Calculated properties

- free-standing α-Al₂O₃(0001) slab (corundum, R3̄c) with 8 cation layers, indexed on a 4.8 × 4.8 × 13.0 Å cell, at -2% biaxial strain, bare: one-shot HSE06 on r2SCAN+rVV10 orbitals and geometries (remark: this method missed its lab check; the k-mesh can miss a band edge) E_vac − E_VBM(bulk) averaged over both surfaces 7.12 eV
- cuprite (Cu₂O), Hᵢ center, charge +1, atom: Cu with 2 O at 1.88 to 1.93 Å and 5 Cu at 2.40 to 2.50 Å, part of the defect: r2SCAN QTAIM atomic charge of Cu in the ground state 0.45 e, shift in the QTAIM atomic charge of Cu from its value in the defect-free crystal -0.10 e
- electron-impact fragmentation of TiO(OH)₂ gas into the positive ion TiO(OH)⁺ and the negative ion OH⁻: r2SCAN-D4//ωB97X-D3(BJ) (remark: not checked against measurements) minimum energy thermochemically required for the reaction at 0 K 10.68 eV
- gas-phase negative ion formation via e⁻ + SiH₃ → SiH₂ + H⁻: B2GP-PLYP-D3(BJ)//ωB97X-D3(BJ) (remark: not checked against measurements) minimum energy thermochemically required for the reaction at 0 K 2.44 eV
- freestanding (001)-oriented brookite (Pbca) TiO₂ film 6 cation layers thick, indexed on a 9.2 × 5.4 × 5.1 Å cell, with 2 HCl taken up on each face per 50 Å² cell: PBEsol on r2SCAN+rVV10 geometries (remark: not checked against measurements) surface energy γ (mean of both faces, relative to the crystal and free HCl at 0 K) 0.32 J m-2, integral adsorption energy per HCl, starting from the uncovered film (negative for exothermic uptake) -1.119 eV
- individual Zr adatom on the (0001) face of zirconium: transition-state theory on RPBE with PBEsol's prefactor (remark: the same calculation in r2SCAN+rVV10 missed its lab check on barriers; the slab's magnetism may be an artefact; only a scale, as the barrier is under 3 kT) hopping rate per path in the easiest direction at 25 °C 4.7e+11 s⁻¹, hopping rate per path in the easiest direction at 100 °C 5.8e+11 s⁻¹, hopping rate per path in the easiest direction at 250 °C 7.5e+11 s⁻¹, hopping rate per path in the easiest direction at 400 °C 8.6e+11 s⁻¹
- Si₂₈B₂₄N₅₄C₈H₁₀ model of amorphous SiBCN with 8 at.% hydrogen, reaction Si-C + HF → Si-F + H-C of one molecule with one Si-C bond, at one 1.77 Å bond picked for a low product, with the attacked Si bonded to 2 N and 1 C, and the leaving C to 1 B and 2 Si at angles of 110° and 117° to the bond, in the product: r2SCAN+rVV10 (remark: the glass is a bond-switching model; other bonds change too; the molecule splits at another bond first; the attacked bond doesn't fully break) Bader charge on Si at the site of attack 3.05 e, partial charge (Bader) on the leaving C -2.08 e, Bader charge of the molecule-derived F -0.87 e, net atomic charge of the transferred H from Bader analysis 0.05 e
- gas-phase dissociation InHEt⁺ → InEt⁺ + H: ωB97M-V//ωB97X-D3(BJ) (remark: not checked against measurements) reaction energy for dissociation at 0 K 2.31 eV
- amorphous In-Ga-Zn oxide (In:Ga:Zn = 4:2:3), O atom (bonded to 2 In and 1 Zn; 3.19 Å from the defect) at an O vacancy holding one H (charge -1; as H on metal; the missing O was bonded to 1 In, 1 Ga and 2 Zn; nearest metals Ga at 1.7 Å, Zn at 2.1 Å, In at 2.5 Å, Zn at 2.9 Å and Zn at 3.5 Å): LAK on r2SCAN geometries (remark: such values missed their lab check; a learned potential made the glass; it may ionize in a larger cell; metals trap two of the electrons, and in HSE06 such forms are almost never as stable as charge +1) nuclear quadrupole coupling constant C_Q of ¹⁷O 4.01 MHz
- a-GeO₂, reaction Ge-O + HF → Ge-F + H-O of one molecule with one Ge-O bond, at one 1.77 Å bond picked for a low product, with the attacked Ge bonded to 4 O, and the leaving O to 2 Ge at an angle of 114° to the bond: transition-state theory on r2SCAN+rVV10 (remark: not checked against measurements; a learned potential made the glass; may be several orders of magnitude too high; no tunnelling or back reaction) log10 of the first-order rate constant in s⁻¹ at 25 °C for a molecule adjacent to the bond 5.4, lg r at 25 °C (reaction frequency r per bond in s⁻¹, gas uptake equilibrated at 1 bar) 4.9
- amorphous InGaZnO₄, O atom (bonded to 2 Ga and 1 Zn; 3.58 Å from the defect) at an O vacancy holding two H (charge 0; as two H on metals; the missing O was bonded to 3 In and 1 Zn; nearest metals In at 2.1 Å, In at 2.3 Å, Zn at 2.3 Å, In at 2.4 Å and Zn at 2.9 Å): LAK on r2SCAN geometries (remark: such values missed their lab check; a learned potential made the glass; includes a lasting rearrangement of the glass) nuclear quadrupole coupling constant C_Q of ¹⁷O 3.71 MHz
- otherwise bare Si(001)-(2×1), reaction SiH2* → SiH* + H* (decomposition of an adsorbed fragment; the group's H moves to a surface Si atom that is two bonds from its site) bridging the two atoms of one dimer (Si and Si), 2.36 nm² cell: HSE06-D3(BJ)//r2SCAN+rVV10 (remark: r2SCAN+rVV10 missed its lab check on barriers; the path was followed in a higher electronic state) forward activation energy 1.21 eV, Ea,rev 1.07 eV
- Ir(111) with one fcc-bound O atom per four top-layer Ir atoms (2×2 periodicity), C atom (bonded to H and 2 C; C-C 1.36 to 1.47 Å; one of 2 alike) of intact adsorbed MgCp2, coverage 0.98 per nm²: RPBE ΔSCF on r2SCAN+rVV10 geometries (remark: not checked against measurements; partly dissociated, with a bond stretched by over 18%) core-level C 1s binding-energy shift (relative to C bonded to H, 2 C and Mg in gaseous MgCp2, after adding the adsorbate-free surface's work function) -0.96 eV
- a free-standing (001) film of 6 cation layers cut from monoclinic (P21/c) HfO2, with 2 H2O taken up on each face per 26 Å² cell: r2SCAN on r2SCAN+rVV10 geometries (remark: not checked against measurements; sensitive to the arrangement of H) absolute vacuum-level difference between the two surfaces 0.01 eV
- gas-phase dissociative ionization e⁻ + GaBr3(thf) → GaBr2(thf)⁺ + Br + 2 e⁻, thf: tetrahydrofuran: B2GP-PLYP-D3(BJ)//ωB97X-D3(BJ) (remark: not checked against measurements) minimum energy thermochemically required for the reaction at 0 K 10.00 eV
- the reaction Ru(Me-amd)2(CO)* → Ru(Me-amd)2* + CO* on Ru(0001), Me-amd: N,N'-dimethylacetamidinate: harmonic transition-state theory on RPBE//rev-vdW-DF2 (remark: an earlier saddle may be higher) log10 of the forward rate constant in s⁻¹ at 200 °C 13.0, log10 of the forward rate constant in s⁻¹ at 300 °C 13.1, log10 of the forward rate constant in s⁻¹ at 400 °C 13.1, log10 kb (s⁻¹ per site, unit coverages) at 300 °C 9.6
- SiC (space group No. 186), one B atom replacing one Si atom at the (4,2)-type single Shockley SF on (0001), 6H polytype, Zhdanov numbers counted towards the Si face, charge -1: r2SCAN (remark: not checked against measurements) dopant segregation energy at the site closest to the fault plane, taken from the side of the polar fault with the lower dopant energy, negative values meaning segregation is favored -0.019 eV, dopant segregation energy at the most favorable site near the fault, taken from the side of the polar fault with the lower dopant energy, negative values meaning segregation is favored -0.041 eV
- pristine molybdenum (110) substrate, surface Mo atom (bonded to 10 Mo, and to Br of the adsorbate; level with the adsorbate-free surface's top heavy atom; one of 6 alike) beside reacted Br2 (split into 2 × Br (on Mo)), coverage 0.89 per nm²: r2SCAN ΔSCF on r2SCAN+rVV10 geometries (remark: other products may be lower) Mo 3d5/2 core-level binding energy (CLBE, Fermi-level reference, aligned to one measured peak) 227.72 eV, Mo 3d5/2 BE shift from the substrate signal -0.17 eV, initial-state Mo 3d5/2 chemical shift referenced to the substrate signal -0.02 eV, final-state term of ΔEB(Mo 3d5/2) relative to the substrate peak -0.15 eV
- amorphous ternary oxide containing indium and zinc in a mole ratio of 1 to 3, O atom (of a hydroxyl; neighbours Zn at 2.02 Å (which has 4 O), In at 2.23 Å (6 O), In at 2.50 Å (6 O); H at 0.993 Å; 0.99 Å from the defect) at interstitial H (charge +1; as a hydroxyl; nearest metals Zn at 2.1 Å, Zn at 2.4 Å, In at 2.6 Å, In at 2.7 Å and Zn at 2.7 Å): r2SCAN ΔSCF (remark: a learned potential made the glass; includes a lasting rearrangement of the glass; without the cell's charged background, about 0.2 eV higher per unit of positive charge) XPS chemical shift ΔEb of the O 1s level relative to its mean in the defect-free film 1.00 eV
- Si-H bond cleavage in Si(GeH₃)₂F-H (a cluster model of SiGe) by F⁻ in aqueous solution, 3 further explicit waters, etchant at 1 mol/L, associative path: r2SCAN-D4/SMD//B3LYP-D4 (remark: this method missed its lab check) ΔG‡ at 25 °C (maximum rise in G from the reactants or any prior minimum) 76.1 kJ mol⁻¹, log₁₀(k_TST/s⁻¹) per bond (25 °C, [etchant] = 1 M) -0.5
- gas-phase dissociative ionization e⁻ + IrCp(C2Me2)(CO) → Ir(C2Me2)(CO) + Cp⁺ + 2 e⁻, C2Me2: 2-butyne: PBE0-D3(BJ)//ωB97X-D3(BJ) (remark: not checked against measurements) minimum energy thermochemically required for the reaction at 0 K 11.98 eV
- amorphous SiO2 with 4.1 OH per nm², reaction RuCpEt(CO)2 → Ru(C5H5)Et(CO)* + CO (RuCpEt(CO)2 = dicarbonyl(cyclopentadienyl)(ethyl)ruthenium), 1.45 nm² cell: r2SCAN+rVV10 (remark: not checked against measurements; one patch of a glass that a learned potential made; the slab has a lower form) ΔE, separated reactants → adsorbed products 1.14 eV, reaction energy between isolated reactants and isolated products 1.46 eV, reaction energy including product desorption, relative to the separated reactants, with the surface annealed 1.31 eV, desorption energy of the gaseous by-product 0.32 eV
- the gas-phase dissociation ZrF2(NMe2)2 → ZrF(NMe2)2 + F: r2SCAN-D4//ωB97X-D3(BJ) (remark: not checked against measurements) BDE at 0 K 6.65 eV
- the aqueous cleavage of the Si-N bond of Si(NHSiH3)(NH2)2-NHSiH3 (a cluster model of silicon nitride) by water, 3 further explicit waters, in pure water, associative path: ωB97M-V/SMD//B3LYP-D4 (remark: this method missed its lab check; ωB97M-V's Si-N barriers are far below those from measured etch rates) ΔG‡ at 25 °C (maximum rise in G from the reactants or any prior minimum) 81.6 kJ mol⁻¹, base-10 logarithm of the per-bond Eyring rate (s⁻¹) in neat water at 25 °C -1.5